Formula  Space group  System  Theory  Remark  Result
zinc-blende GaAs  F-43m  vacancy of As, charge +2, spin 1/2, about C3v symmetry, nucleus: As with 4 Ga at 2.45 to 2.46 Å, 6.02 Å from the atom with the most spin, mean of 3 alike  DD-PBE0 on HSE06 geometries  this charge is never the stable one  Voronoi spin population of the atom 0.008 electrons
loss of one H atom from adsorbed Ti(NH2)Br3 to the N/Ti-terminated TiN(100) surface, leaving Ti(NH)Br3* and H*  -  -  r2SCAN+rVV10//rev-vdW-DF2  the same calculation in rev-vdW-DF2 missed its lab check  intrinsic activation energy of the surface step, from the adsorbed reactant 1.38 eV